CAM-B3LYP predicts that a substitutional titanium impurity at the silver site (6-fold site) in Ag₄TeO₄S (space group P2₁3) (sublattice concentration 1/16) has a net magnetic moment of the simulation cell (spin only) of 1 μB and a largest single-site spin moment (m_max) of 0.878 μB. r2SCAN+rVV10 predicts that the neutral fluorine interstitial in Cr₃GaHfSe₈ (space group R3m) (26-site supercell) (remark: doubtful: the moment doesn't fit the electron count, so bands are partly filled on this k-mesh) has a net magnetic moment of the simulation cell (spin only) of 18.73 μB and a largest single-site spin moment (m_max) of 3.049 μB. rev-vdW-DF2+U predicts that a neutral vacant selenium site in ordered CrS₁.₅Se₀.₅ (space group P3m1) (24-site supercell) (remark: doubtful: the moment doesn't fit the electron count, so bands are partly filled on this k-mesh) has a net magnetic moment of the simulation cell (spin only) of 18.29 μB and a largest single-site spin moment (m_max) of 3.001 μB. r2SCAN+rVV10 predicts that a neutral O vacancy (site 3 of 3) in Rb4K2Fe2O5 (space group Cm) (26-atom cell) has a net magnetic moment of the simulation cell (spin only) of 0.000 μB and a largest single-site spin moment (m_max) of 3.227 μB. r2SCAN+rVV10 gives Sb substituting for P in BaMnP2Se8 (space group P-3) (1 in 6) a net magnetic moment of the simulation cell (spin only) of 9 μB and a largest single-site spin moment (m_max) of 3.457 μB. PBEsol predicts that a substitutional indium impurity at the niobium site in fergusonite gadolinium niobate (sublattice concentration 1/4) has a net magnetic moment of the simulation cell (spin only) of 26 μB and a largest single-site spin moment (m_max) of 6.836 μB. mBJ gives a substitutional zirconium impurity at the magnesium site (site 1 of 2) in magnesium orthosilicate (space group P-3m1) (sublattice concentration 1/8) a net magnetic moment of the simulation cell (spin only) of 2 μB and a largest single-site spin moment (m_max) of 1.405 μB. LDA predicts that a substitutional antimony impurity at the selenium site in KNa₄CuO₂Se (space group P4/mmm) (sublattice concentration 1/4) (remark: doubtful) has a net magnetic moment of the simulation cell (spin only) of 0.321 μB and a largest single-site spin moment (m_max) of 0.086 μB. PBEsol predicts that a substitutional manganese impurity at the gallium site in gallium(III) nitride (space group P4₂/mnm) (sublattice concentration 1/16) has a net magnetic moment of the simulation cell (spin only) of 4 μB and a largest single-site spin moment (m_max) of 3.164 μB. HSE06 predicts that a neutral vacant gallium site in Fe₆Ga₂B (space group P31m) (27-site supercell) (remark: doubtful) has a net magnetic moment of the simulation cell (spin only) of 49.01 μB. r2SCAN gives a neutral vacant hafnium site (site 1 of 3) in Hf₂TiN₂O₃ (space group Amm2) (48-site supercell) (remark: doubtful: two programs disagree under PBEsol) a net magnetic moment of the simulation cell (spin only) of 4 μB and a largest single-site spin moment (m_max) of 1.450 μB. r2SCAN gives a substitutional phosphorus impurity at the sulfur site in cadmium chromium sulfide thiospinel (P doping level: 6.25%) a net magnetic moment of the simulation cell (spin only) of 23 μB and a largest single-site spin moment (m_max) of 3.066 μB.